Computed values

Compound; Space group; Functional; Result
La3Bi2S; No. 164; r²SCAN; net magnetic moment 0.00 μB per atom
Cu2Al2SeS3; No. 5; r²SCAN; bulk modulus 84 GPa